Within DD-RSH-CAM, an In-for-Sb substitution in stibnite antimony trisulfide (Pnma) (at the 4c position, 5 × S at ⟨d⟩ = 2.70 Å) (remark: a further charge may be stable) is found to have a highest stable charge of 0.00 e and a lowest stable charge of -2 e.
Within B2GP-PLYP-D3(BJ)//ωB97X-D3(BJ), the gas-phase dissociative electron attachment e⁻ + Ga(NH2)(NHtBu)2 → Ga(NH2)(NHtBu) + NHtBu⁻ (remark: not checked against measurements) is found to have a thermochemical threshold energy at 0 K of 2.87 eV.
Interstitial Cl in TiAlN2 (I41/amd) (Cl takes a site of N and pushes that atom out, under 1 bar of Cl2, if no compound forms) was studied in r2SCAN+rVV10 on rescaled r2SCAN geometries (remark: not checked against measurements; the small cell strains the interstitial, raising its energy), where its log10 of the solubility in Cl atoms per host atom (100 °C) equals -105.4, its log10 of the solubility in Cl atoms per host atom (400 °C) equals -60.5 and its log10 of the solubility in Cl atoms per host atom (800 °C) equals -39.6.
The vacancy–S complex (V(Al)–S(N)) in w-aluminum nitride (charge +1, spin 3/2, about Cs symmetry, nucleus: N with 4 Al at 1.89 Å, 2.87 Å from the atom with the most spin, mean of 2 alike) was studied in HSE06 (remark: the ground state is unsure), where its principal ¹⁴N hyperfine value (smallest in size) equals 0.61 MHz, its principal ¹⁴N hyperfine value (middle in size) equals 0.64 MHz, its principal ¹⁴N hyperfine value (largest in size) equals 2.97 MHz and its core-polarization part of the isotropic ¹⁴N hyperfine coupling equals -0.71 MHz.
a free-standing (100) slab of tetragonal (P42/nmc) Hf₀.₅Zr₀.₅O₂ with 8 cation layers (bare 1×2 slab, Hf and Zr on alternating cation planes, indices based on a 3.6 × 3.6 × 5.2 Å unit cell) was studied in r2SCAN+rVV10 (remark: not checked against measurements; it may have no barrier to the lower form; only metastable), where its effective coordination number in cation layer 1 (counted from the face with the higher vacuum level) equals 5.5, its effective coordination number in cation layer 2 (counted from the face with the higher vacuum level) equals 6.4, its effective coordination number in cation layer 3 (counted from the face with the higher vacuum level) equals 7.0, its effective coordination number in cation layer 4 (counted from the face with the higher vacuum level) equals 6.5, its effective coordination number in cation layer 5 (counted from the face with the higher vacuum level) equals 6.8 and its effective coordination number in cation layer 6 (counted from the face with the higher vacuum level) equals 6.4.
Within ωB97X-D3(BJ), the initial complex of MoO₂Cl₂ with Ga(CH₃)₃ on the gas-phase ligand-exchange pathway to MoO₂(CH₃)Cl + Ga(CH₃)₂Cl (S = 0) is found to have a Ga-Cl distance (bond that the reaction forms) of 4.10 Å and a Ga-Cl Mayer bond order (bond that the reaction forms) of 0.00.
Si on Ga's site next to interstitial N in wurtzite GaN (P63mc) (in its lowest form at each charge) was studied in r²SCAN (remark: not checked against measurements), where its lowest principal value of the elastic dipole (positive if it expands the crystal) (charge +1, Fermi level at the valence band top) equals 4.8 eV, its middle principal value of the elastic dipole (positive if it expands the crystal) (charge +1, Fermi level at the valence band top) equals 6.7 eV and its highest principal value of the elastic dipole (positive if it expands the crystal) (charge +1, Fermi level at the valence band top) equals 16.2 eV.
A Co-for-Al substitution in platinum dialuminide (PtAl₂) (Fm3̄m) was studied in r²SCAN (remark: not checked against measurements), where its solution energy (against bulk Co and bulk Al) equals 1.83 eV.
Within r2SCAN+rVV10, the reaction Sc* + 3 Hhfac(g) → Sc vacancy holding 3 H + Sc(hfac)3(g) at a top Sc atom (originally bonded to 5 O) on bare bixbyite Sc2O3(111) (1.67 nm² cell) (remark: this method missed its lab check on which materials etch; the last uptake includes an O atom's return to its site) is found to have an overall reaction energy per atom removed of -1.89 eV.
Within HSE06 ΔSCF, an O atom (bonded to 2 Si at 1.61 to 1.62 Å with an angle of 138°; 3.8 Å from the defect's centre; 0.3 Å into the Si from the interface) at C on Si's site with added H (charge 0; spin moment 1 μB; 3.7 Å into the Si from the interface) in a stack of SiO₂ on (001) silicon (remark: atoms' shifts narrowly missed their lab check; one small model of the interface; the mean of any spin-split line; includes this model's interface dipole) is found to have a core-level O 1s binding-energy shift (relative to the mean line inside the amorphous SiO2 without the defect) of -1.00 eV.
the reaction of [WO(C₆H₄O₂)(C₆H₅O₂)(OH)] with C₆H₆O₂ in water to give [WO(C₆H₄O₂)(C₆H₅O₂)₂] and H₂O (ligand, in any protonation state: catecholate) was studied in r2SCAN-D4/SMD//B3LYP-D4 with no outer waters (remark: not checked against measurements, and ωB97M-V/SMD's mean absolute error on binding constants is 9.3 log units), where its log10 of the equilibrium constant at 25 °C equals -1.3.
Within harmonic transition-state theory on RPBE//rev-vdW-DF2, the reaction Ir(CH2CHCHCH2)(Cp)* → Ir(CH2CHCHCH2)* + (Cp)* on Ir(111) precovered with 7.4 O per nm² (1.61 nm² of surface per periodic cell) (remark: any barrier to entering the layer is left out; DFT didn't follow the whole path; may be too fast, as any rise to the separated fragments isn't counted) is found to have a log10 of the reaction probability per collision from the gas (300 °C, if the layer doesn't block it) of -22.1.
Within r2SCAN molecular dynamics, one impact of a neutral 50 eV Ar atom on pristine Si₀.₅Ge₀.₅(100) in the p(2×2) asymmetric-dimer configuration (incident at 55° from the normal, on a line that passes 0.66 Å from Si 3.0 Å below the top and 1.91 Å from Si 1.8 Å below the top, slab at 0 K) (remark: not checked against measurements; not converged with the k-mesh; one trajectory, not a mean) is found to have a number of the slab's bonds left broken (between the atoms that remain, after relaxing) of 12 and a number of new bonds in the slab (between the atoms that remain, after relaxing) of 15.
one excess W atom in hydrogenated a-SiCN at 39 at.% H (total charge +2, E_F halfway between the band edges, sample mean over cells with the metal at each cell's lowest-energy site) was studied in PBEsol on r2SCAN geometries (remark: not checked against measurements; the glass is a bond-switching model; the glass settled further in some cells; this method may prefer other sites), where its solution energy (against bulk W) equals 5.56 eV and its solution energy (against a free W atom) equals -3.58 eV.
Within transition-state theory on rev-vdW-DF2//r2SCAN+rVV10, the reaction O-H* + Si2Cl6 → O-Si(SiCl3)Cl2* + HCl (first ligand exchange; SiCl3 = trichlorosilyl) on 4H-SiC(0001), with one OH on each top Si atom (calculated in a cell of 0.98 square nanometers) (remark: r2SCAN+rVV10 missed its lab check on barriers; on the hexagonally stacked one of this polytype's two terraces) is found to have a log10 of the rate constant of crossing the barrier in s⁻¹ (from the adsorbed state, 300 °C) of -2.8 and a log10 of the rate constant of crossing the barrier in s⁻¹ (from the adsorbed state, 400 °C) of -0.7.
Within PBEsol on HSE06 geometries, the H–N complex (Hᵢ–N(O)) in cubic yttrium oxide (Ia3̄) (charge -1, spin 1/2, about C1 symmetry, nucleus: O with 4 Y at 2.22 to 2.29 Å, 2.25 Å from the atom with the most spin) (remark: this charge is never the stable one) is found to have an isotropic ¹⁷O hyperfine coupling a of -12.1 MHz, an axial ¹⁷O hyperfine coupling b (A∥ = a + 2b) of -2.74 MHz, a quadrupole coupling eQVzz/h of ¹⁷O of -0.99 MHz and a net spin on the atom (in its Voronoi cell) of 0.054 electrons.
HfH(cyclo[CCHCHCHCH])Cl adsorbed on Hf/N-terminated HfN(100) was studied in rev-vdW-DF2, where its longest C-C bond length within the adsorbate equals 1.46 Å, its Hf-Cl bond length within the adsorbate equals 2.47 Å and its Hf-H bond length within the adsorbate equals 1.93 Å.
A Ga atom (neighbours O at 1.82, 1.83, 1.83 and 1.89 Å; nearest metal Ga at 3.31 Å; 2.41 Å from the defect) at interstitial H (charge +1; as a hydroxyl; nearest metals Ga at 2.4 Å, Ga at 2.5 Å, Ga at 3.2 Å, Ga at 3.2 Å and In at 3.5 Å) in a-InGaZnO (In:Ga:Zn = 2:3:1) was studied in r²SCAN (remark: such values missed their lab check; a learned potential made the glass; includes a lasting rearrangement of the glass), where its quadrupole coupling C_Q of ⁷¹Ga equals 11.5 MHz and its field-gradient asymmetry η equals 0.61.
Within r2SCAN-D4/SMD//B3LYP-D4, the Si-N cleavage reaction in silicon nitride wet etching by aqueous H₂PO₄⁻ (model cluster Si(NHSiH₃)(OH)₂-NHSiH₃) (1 M etchant, 3 more waters treated explicitly, associative channel, distinct from the lowest-lying path found) (remark: this method missed its lab check; ωB97M-V's Si-N barriers are far below those from measured etch rates) is found to have a Gibbs energy barrier at 25 °C (largest rise from the reactants or any minimum reached first) of 51.4 kJ/mol.
Within r²SCAN, an In atom (bonded to 6 O; 3.84 Å from the defect) at interstitial H (charge +1; as a hydroxyl; nearest metals In at 2.6 Å, Ga at 2.7 Å, In at 2.7 Å, In at 3.3 Å and In at 3.4 Å) in a-InGaZnO (In:Ga:Zn = 10:1:1) (remark: not checked against measurements; a learned potential made the glass; includes a lasting rearrangement of the glass; without the cell's charged background, about 0.2 eV higher per unit of positive charge; with the core hole its sign may differ) is found to have an initial-state In 1s binding-energy shift (relative to its element's mean in the defect-free film) of -0.36 eV and an initial-state In 1s binding-energy shift (relative to the same atom without the defect) of 0.05 eV.
Within r²SCAN, Rh-doped Σ5 (310)[001] symmetric tilt grain boundary of bcc Mo (Mo-site substitution at the loosest site, GB area per solute 0.78 nm²) (remark: this method missed its lab check) is found to have a segregation energy from a substitutional site in bulk Mo (negative if bound) of -0.78 eV.
An O atom (bonded to 3 Ga; 3.43 Å from the defect) at an O vacancy holding one H (charge -1; as H on metal; the missing O was bonded to 3 Ga; nearest metals Ga at 1.5 Å, Ga at 1.8 Å, Ga at 2.2 Å, Ga at 3.3 Å and Ga at 3.4 Å) in amorphous Ga2O3 was studied in r²SCAN (remark: not checked against measurements; a learned potential made the glass; metals trap two of the electrons; without the cell's charged background, about 0.2 eV higher per unit of positive charge; with the core hole its sign may differ), where its initial-state O 1s binding-energy shift (relative to its element's mean in the defect-free film) equals 0.09 eV and its initial-state O 1s binding-energy shift (relative to the same atom without the defect) equals -0.30 eV.
Within r2SCAN+rVV10 on rescaled rev-vdW-DF2 geometries, substitutional Si on a top-layer N site of the TiN(100) surface (Si moves off-site on relaxation) (remark: the same calculation in rev-vdW-DF2 missed its lab check on pure metals) is found to have a substitution energy (Si taken from solid Si, N returned to gaseous NH3 minus 3/2 H2) of 1.78 eV.
Within HISS, threefold-coordinated Si atom bonded to two Si and one O, close to the HfSiO₄/Si(001) interface (0.6 Å into the Si from interface 2, the lower (001) face of Si against HfSiO4, total charge 0, reaction: Si-Cl + H2O → Si-OH + HCl) (remark: one path at one site in one model; not checked against measurements) is found to have an energy of the final state relative to the neutral passivated site alone and H2O in the gas of 0.61 eV.
zinc-blende-type AlN alloyed with Mg and Zr at cation fractions of 12.5% and 12.5%, respectively (fully relaxed, single Al₃₆Mg₆Zr₆N₄₈ SQS) was studied in LDA (remark: not checked against measurements), where its energy relative to the wurtzite phase equals 113.3 meV per formula unit.
Mg substituting for the Ga of a Ga dangling bond with three N back-bonds near the interface of Si₃N₄ on the polar faces of Al₀.₂₅Ga₀.₇₅N (0.6 Å inside Al₀.₂₅Ga₀.₇₅N from interface 1, where its (0001) metal face meets Si₃N₄) was studied in r²SCAN (remark: one site in one model; the defect moves or rebonds away from this site; the same calculation in HSE06 missed its lab check), where its transition level above valence band of Al0.25Ga0.75N (0/-2) equals 2.76 eV.
An N atom (in a molecule with no bond to the surface; bonded to 2 H and C; accepting an H bond from O, donating 2 H bonds to O) of intact adsorbed (3-aminopropyl)triethoxysilane on α-cristobalite SiO₂(101) with OSiMe3 and OH coverages of 2.4 and 2.4 nm⁻² (at a coverage of 0.61/nm²) was studied in r2SCAN+rVV10 (remark: one of several forms of this termination), where its shortest bond length N-H equals 1.01 Å, its longest bond length N-H equals 1.02 Å, its bond length N-C equals 1.46 Å, its hydrogen-bond length from H to its acceptor (accepted from O) equals 1.52 Å, its shortest hydrogen-bond length from H to its acceptor (donated to O) equals 2.13 Å and its height above the adsorbate-free surface's top heavy atom equals -1.9 Å.
Within PBEsol on HSE06 geometries, a Cr-for-Ti substitution in tetragonal strontium titanate (I4/mcm) (charge 0, spin 1, about C1 symmetry, nucleus: O with 1 Ti at 1.92 Å, 1 Cr at 1.96 Å and 2 Sr at 2.68 to 2.69 Å, 1.96 Å from the atom with the most spin) (remark: some of the distortion may be the host's own) is found to have an isotropic ¹⁷O hyperfine coupling a of 1.87 MHz, an axial ¹⁷O hyperfine coupling b (A∥ = a + 2b) of 1.86 MHz, a quadrupole coupling eQVzz/h of ¹⁷O of -2.54 MHz and a net spin on the atom (in its Voronoi cell) of 0.036 electrons.
An O atom (bonded to 2 In and 1 Ga; to 3 In and 1 Ga without the defect; 3.79 Å from the defect) at an O vacancy holding one H (charge +1; as H on metal; the missing O was bonded to 4 In; nearest metals In at 2.0 Å, In at 2.3 Å, In at 2.4 Å, In at 2.5 Å and In at 3.3 Å) in a-In-Ga-O (cation ratio In:Ga = 2:1) was studied in r²SCAN (remark: not checked against measurements; a learned potential made the glass; includes a lasting rearrangement of the glass; without the cell's charged background, about 0.2 eV higher per unit of positive charge; with the core hole its sign may differ), where its initial-state O 1s binding-energy shift (relative to its element's mean in the defect-free film) equals 0.18 eV and its initial-state O 1s binding-energy shift (relative to the same atom without the defect) equals -0.07 eV.
Within DD-r2SCAN, a Tc-for-Zr substitution in m-zirconia (μ_tot(q = -1) = 2 μB, μ_tot(q = -2) = 1 μB) (remark: the spin is unsure; such values missed their lab check) is found to have a vertical photoionization energy (electron release from charge -2) of 1.68 eV.
an AbbA CbbC bilayer of GaSe-type In₂SSe with an S/S interface, atomic planes Se-In-In-S-S-In-In-Se from the bottom (registry given bottom first, anions in caps) was studied in optB86b-vdW (remark: not checked against measurements; sensitive to the choice of valence shells), where its energy relative to AbbA BaaB stacking equals -3.92 meV per unit cell and its interlayer spacing between the facing atomic planes equals 2.846 Å.
Within r²SCAN, (100) cleavage of magnesium aluminate (MgAl₂O₄) (Fd3̄m) (spinel structure, O/Mg-terminated cut between atomic layers 0.90 Å apart) is found to have a rigid separation energy (at a rigid opening of 1.4 Å) of 3.603 J/m², a rigid separation energy (at a rigid opening of 1.9 Å) of 4.407 J/m², a rigid separation energy (at a rigid opening of 2.6 Å) of 5.149 J/m² and a rigid separation energy (at a rigid opening of 3.6 Å) of 5.524 J/m².